DFT results

The reaction O-H* + AlMe2(OiPr) → O-AlMe2* + iPrOH (first ligand exchange) on α-cristobalite SiO2(101) surface with 4.9 single silanol groups/nm² (calculated in a cell of 1.63 square nanometers) was studied in r²SCAN+rVV10 (remark: this method missed its lab check on barriers), where its transition-state energy above the adsorbed reactants equals 0.24 eV, its transition-state energy relative to the separated reactants equals -1.43 eV, its back-reaction barrier from the surface-bound products equals 0.80 eV and its overall energy barrier including desorption (largest rise from any state to a subsequent one) equals 1.40 eV.
Within RPBE//r²SCAN+rVV10, the reaction Si2H5* + H* → SiH2* + SiH4(g) (elimination from an adsorbed fragment; the group's SiH3 leaves with the other site's H, and its Si atom bonds to that site) at two bonded surface atoms (Ge-Si2H5 and Ge-H) on otherwise passivated Si(110):H surface (calculated in a cell of 1.25 square nanometers) (remark: not checked against measurements; a lower path may exist) is found to have an Ea of 2.54 eV and a back-reaction barrier from the surface-bound products of 1.27 eV.
The etch step *OH + *OH → *O + H2O(g) (H2O forming from OH and a neighbouring OH; once the site has reacted with 2 HBr) on bare (0001) surface of α-Al2O3 (computational cell spanning 1.37 nm² in the surface plane) was studied in RPBE//r²SCAN+rVV10 (remark: not checked against measurements; the initial surface may have a lower form), where its Ea equals 1.13 eV and its overall energy barrier (largest increase from any state to a subsequent one, including desorption) equals 1.60 eV.
The reaction NH2* + EtOH → OEt* + NH3 (EtOH = ethanol) on a-Si3N4 slab terminated by NH2 (4.3 nm⁻²) and NH (4.3 nm⁻²) (cell footprint 1.16 nm²) was studied in optB88-vdW//r²SCAN+rVV10 (remark: r2SCAN+rVV10 missed its lab check on barriers; its edge-sharing tetrahedra may be unusually reactive; one patch of a glass that a learned potential made; the slab has a lower form), where its ΔE‡ (from the adsorbed state) equals 1.57 eV and its transition-state energy relative to the separated reactants equals 0.67 eV.
Within HSE06-D3(BJ)//r²SCAN+rVV10, the etch step CH3Cl(g) → CH3 (on 1 O) + Cl (on 1 Sn) (CH3Cl breaking its C-Cl bond) on clean (110) face of SnO2 in the tetragonal rutile structure (computational cell spanning 1.29 nm² in the surface plane) (remark: not checked against measurements; sensitive to the slab's thickness) is found to have an intrinsic activation barrier (referenced to the adsorbed reactants) of 1.31 eV, a transition-state energy relative to the separated reactants of 0.33 eV and an energy barrier for the reverse reaction of 2.56 eV.
Within r²SCAN+rVV10, the ligand transfer F* + HCl → Cl* + HF, which hands Cl to a top In atom (originally bonded to 3 O and 3 F) on F-terminated bixbyite In2O3(111) (3.4 F nm⁻²) (simulation cell with a 1.78 nm² cross-section parallel to the surface) (remark: this method missed its lab check on barriers; a barrierless path may exist) is found to have a ΔE‡ relative to the adsorbed state of 0.31 eV, a transition-state energy relative to the separated reactants of 0.09 eV, an energy barrier of the back reaction from the adsorbed products of 1.58 eV and an overall barrier including desorption (largest rise from any state to a later one) of 1.10 eV.
Within rev-vdW-DF2//r²SCAN+rVV10, the reaction O-H* + Ru(tmm)(CO)3 → O-Ru(CO)3(tmm·H)* (Ru(tmm)(CO)3 = tricarbonyl(trimethylenemethane)ruthenium) on hydroxylated m-ZrO2(-111) with 4.5 × 10¹⁴ bridging OH/cm² (cell footprint 1.33 nm²) (remark: r2SCAN+rVV10 missed its lab check on barriers; a lower path may exist) is found to have a ΔE‡ (from the adsorbed state) of 0.97 eV and a transition-state energy relative to the separated reactants of 0.39 eV.
Within HSE06-D3(BJ)//r²SCAN+rVV10, the reaction C (second layer) + Si (top layer) → C (top layer) + Si (second layer) (direct exchange between the top two layers; the two bonded atoms swap places directly, with no adatom or vacancy to help) on H-covered Si(001)-2×1, strained by −3.0% in its plane (2.22 nm² cell) (remark: not checked against measurements) is found to have an Ea of 3.23 eV and an activation energy for the back reaction of 3.47 eV.
The reaction AsH3(g) → AsH2* + H* (dissociative adsorption) at the two atoms of one dimer (bare Si and bare Si) on clean Si(001)-(2×1) with one subsurface P atom just below the reaction site (cell cross-section 2.36 nm² parallel to the surface) was studied in RPBE//r²SCAN+rVV10 (remark: r2SCAN+rVV10 missed its lab check on barriers; a lower path may exist; the adsorbed state is at another site), where its transition-state energy relative to the adsorbed state equals 0.58 eV.
Within optB88-vdW//r²SCAN+rVV10, the reaction O-[C5H13O2Si]* + Hf(OtBu)4 → O-Hf(OtBu)3* + [C5H13O2Si]OtBu* (Hf(OtBu)4 = tetrakis(tert-butoxo)hafnium) at a full inhibitor layer of trimethoxy(propyl)silane (bound by Si(nPr)(OMe)3 + H* → SiC5H13O2* + CH4O; 2.5 per nm²), less one molecule per cell, on amorphous HfO2 with 6.7 OH per 100 Å² of surface (cell footprint 1.19 nm²) (remark: not checked against measurements; an unconfirmed saddle; crowded by its periodic images; one patch of a glass that a learned potential made) is found to have a ΔE‡ (from the adsorbed state) of 2.04 eV.
The reaction PH2C(CH3)3(g) → PHC(CH3)3* + H* (dissociative adsorption) at the two atoms of one dimer (bare As and bare As) on c(4×4)β reconstruction of clean GaAs(001) (middle dimer in its block, cell area 1.28 nm²) was studied in r²SCAN+rVV10 (remark: this method missed its lab check on barriers), where its transition-state energy relative to the adsorbed state equals 1.94 eV, its transition-state energy relative to the separated reactants equals 1.45 eV and its maximum uphill energy along the reaction pathway, from any state to any later one equals 1.94 eV.
The reaction O-H* + SiH(NMe2)3 → O-SiH(NMe2)2* + HNMe2 (first ligand exchange) on Si(100)-2×1 surface with one OH and one H per dimer and all OH groups aligned on one side of the row (calculated in a cell of 1.18 square nanometers) was studied in RPBE//r²SCAN+rVV10 (remark: r2SCAN+rVV10 missed its lab check on barriers), where its transition-state energy above the adsorbed reactants equals 0.23 eV, its transition-state energy relative to the separated reactants equals 0.84 eV, its back-reaction barrier from the surface-bound products equals 1.35 eV and its overall energy barrier including desorption (largest rise from any state to a subsequent one) equals 0.84 eV.
The reaction [C6H5N]H* + MoCl5 → [C6H5N]MoCl4* + HCl at a full inhibitor layer of aniline (bound by aniline + OH* → C6H6N* + H2O; 3.6 per nm²) on native cobalt oxide, modelled as wurtzite CoO(0001) with 5.7 bridging OH/nm² (cell footprint 1.40 nm²) was studied in rev-vdW-DF2//r²SCAN+rVV10 (remark: not checked against measurements; from a constrained structure, not a true saddle; its electronic state is in doubt; the adsorbed precursor is ionized, so this holds only at about one per cell; this method nearly closes the oxide's gap), where its ΔE‡ (from the adsorbed state) equals 0.69 eV.
Within RPBE//r²SCAN+rVV10, the reaction Co(C5H5)(CO)* → Co(C5H5)* + CO* (further dissociation; following CoCp(CO)2 → Co(C5H5)(CO)* + CO*; the grafted Co is bonded to three Mo of the surface) on bare Mo(110) surface (cell cross-section 1.12 nm² parallel to the surface) (remark: not checked against measurements; its electronic state is in doubt) is found to have an Ea of 0.18 eV.
Within HSE06-D3(BJ)//r²SCAN+rVV10, the reaction C3H9OSi* + H2 → C3H10OSi + H* at a full inhibitor layer of (dimethylamino)trimethylsilane (bound by SiMe3(NMe2) + H* → SiC3H9* + C2H7N; 3.9 per nm²) on amorphous Ta2O5 with 4.7 OH per 100 Å² of surface (cell footprint 1.27 nm²) (remark: r2SCAN+rVV10 missed its lab check on layers' densities and losses; one patch of a glass that a learned potential made; the slab has a lower form) is found to have a ΔE‡ (from the adsorbed state) of 1.54 eV, a transition-state energy relative to the separated reactants of 1.46 eV, a reaction energy before product desorption, relative to the separated reactants of 1.39 eV, an E(separated products) − E(separated reactants) of 2.12 eV, a ΔEr for non-interacting reactants going to non-interacting products, with the surface annealed of 1.55 eV and an energy cost of desorbing the volatile by-product of 0.73 eV.
The reaction MoF6 → MoF6* (between the inhibitors) at a full inhibitor layer of butanethiol (bound by BuSH → C4H9S* + ½ H2; 5.6 per nm²), less one molecule per cell, on clean TiN(100) surface (cell footprint 1.78 nm²) was studied in r²SCAN+rVV10 (remark: not checked against measurements; the adsorbed precursor is ionized, so this holds only at about one per cell; the inhibitors move aside, over an unknown barrier; the reference layer relaxed to a lower form; the top may be a constrained point on the way into the layer), where its ΔE‡ (from the adsorbed state) equals 0.13 eV.
Within r²SCAN+rVV10, the etch step *NiCl + *Cl → NiCl2(g) (the Ni is an adatom, and takes Cl from the terrace) on NiAl(110) with 1.1 Cl per nm² on its terrace (simulation cell with a 0.92 nm² cross-section parallel to the surface) (remark: not checked against measurements; the saddle may be that of another motion) is found to have an Ea of 0.23 eV.
Within HSE06-D3(BJ)//r²SCAN+rVV10 with a ωB97M-V cluster correction, the reaction Si4H10(g) → Si2H5* + Si2H5* (dissociative adsorption) at two bonded surface atoms (bare Ge and bare Ge) on Ge(110) surface with all other surface sites capped by H (cell cross-section 1.36 nm² parallel to the surface) (remark: r2SCAN+rVV10 missed its lab check on barriers) is found to have a transition-state energy relative to the adsorbed state of 1.04 eV, a transition-state energy relative to the separated reactants of 0.24 eV, an activation energy for the back reaction of 2.59 eV and a maximum uphill energy along the reaction pathway, from any state to any later one of 1.04 eV.
The etch step Br2(g) → Br (on 1 O) + Br (on 1 Ti) (Br2 breaking its Br-Br bond) on bare anatase TiO2(101) (1.16 nm² cell) was studied in HSE06-D3(BJ)//r²SCAN+rVV10 (remark: not checked against measurements; a lower path may exist), where its intrinsic activation barrier (referenced to the adsorbed reactants) equals 1.18 eV, its transition-state energy relative to the separated reactants equals 0.57 eV, its energy barrier for the reverse reaction equals 0.38 eV and its largest energy rise from any state to a later one on the reaction profile (overall barrier) equals 1.18 eV.
Within r²SCAN+rVV10, the etch step NF3(g) → F (on 1 In) + NF2 (on 1 P) (NF3 breaking its N-F bond) on clean InP(110) surface (simulation cell with a 1.47 nm² cross-section parallel to the surface) (remark: not checked against measurements) is found to have a ΔE‡ relative to the adsorbed state of 0.08 eV, a transition-state energy relative to the separated reactants of -0.19 eV, an energy barrier for the back reaction of 1.97 eV and an effective activation energy Ea,eff (largest uphill climb from any state to a later one) of 0.08 eV.
Within PBE0-D3(BJ) on r²SCAN+rVV10 geometries, the reaction Mg-O + H2O → Mg-OH + H-O of one molecule with one Mg-O bond in vitreous MgAl2O4 (at the bond with the lowest TS energy found) (remark: barely checked against measurements; a learned potential made the glass; probably about 0.2 eV too low, to judge by coupled cluster on molecules; the search is unsure in glasses with a metal; the molecule may have easier ways to react) is found to have a barrier to reaction from the molecule's energetically most favourable state beside the bond of 0.04 eV.
Within rev-vdW-DF2//r²SCAN+rVV10, the reaction Zr(NMe2)4 → Zr(NMe2)3* + NMe2* (Zr(NMe2)4 = tetrakis(dimethylamido)zirconium) on bare W(110) surface (cell footprint 1.13 nm²) (remark: r2SCAN+rVV10 missed its lab check on barriers; a higher saddle may lie on the way; crowded by its periodic images) is found to have a ΔE‡ (from the adsorbed state) of 0.41 eV and a transition-state energy relative to the separated reactants of -3.16 eV.
The reaction Si-N + H2O → Si-OH + H-N of one molecule with one Si-N bond in hydrogenated amorphous SiCN with 39 atomic percent hydrogen (simulated as Si36N22C28H54) (at the bond with the lowest TS energy found) was studied in rev-vdW-DF2 on r²SCAN+rVV10 geometries (remark: barely checked against measurements; the glass is a bond-switching model; probably about 0.2 eV too low, to judge by coupled cluster on molecules), where its barrier to reaction from the molecule's energetically most favourable state beside the bond equals 0.83 eV.
Within rev-vdW-DF2//r²SCAN+rVV10, the reaction Al(CH3)3(g) → Al(CH3)2* + CH3* (dissociative adsorption; Al(CH3)2 goes to the N rest atom and CH3 to the Ga adatom) at an adatom and the nearest rest atom (bare Ga and bare N) on clean GaN(000-1)-2×2 with Ga adatoms (1.05 nm² cell) (remark: r2SCAN+rVV10 missed its lab check on barriers; a barrierless path may exist) is found to have a transition-state energy relative to the adsorbed state of 0.02 eV, a transition-state energy relative to the separated reactants of -2.35 eV and an activation energy for the back reaction of 1.12 eV.
The etch step HBr(g) → Br (on 3 Rh) + H (on 3 Rh) (HBr breaking its H-Br bond) on bare Rh(111) surface (simulation cell with a 0.99 nm² cross-section parallel to the surface) was studied in r²SCAN+rVV10 (remark: not checked against measurements; no saddle was found; r2SCAN+rVV10's magnetism here may be an artefact), where its activation energy from the initial state equals 0.00 eV.
Within PBE0-D3(BJ) on r²SCAN+rVV10 geometries, the reaction Mg-O + H2O → Mg-OH + H-O of one molecule with one Mg-O bond in vitreous MgSiO3 (at the bond with the lowest TS energy found) (remark: barely checked against measurements; a learned potential made the glass; probably about 0.2 eV too low, to judge by coupled cluster on molecules; the search is unsure in glasses with a metal; the molecule may have easier ways to react; the attacked bond doesn't fully break; includes the molecule's move from another atom, where it may react more easily) is found to have a barrier to reaction from the molecule's energetically most favourable state beside the bond of 0.61 eV.
Within RPBE//r²SCAN+rVV10, the reaction C (adatom) + Ge (top layer) → C (top layer) + Ge (adatom) (an adatom's exchange into the top layer) on clean germanium (001) surface with a 2×1 reconstruction (cell cross-section 2.56 nm² parallel to the surface) (remark: not checked against measurements) is found to have an Ea (relative to an intermediate) of 0.03 eV, a reverse barrier from an intermediate of 1.00 eV and a maximum uphill energy along the reaction pathway, from any state to any later one of 0.18 eV.
Within rev-vdW-DF2//r²SCAN+rVV10, the reaction CH3* + H* → CH4(g) (recombinative desorption) at two neighbouring top atoms (Ga-CH3 and Ga-H) on otherwise H-covered GaN(0001), with one Si atom in the nearest like top site that isn't bonded to the site (H on three top atoms in four, 1.05 nm² cell) (remark: r2SCAN+rVV10 missed its lab check on barriers) is found to have an Ea of 2.49 eV and a reverse barrier height with respect to the products in their adsorbed state of 0.59 eV.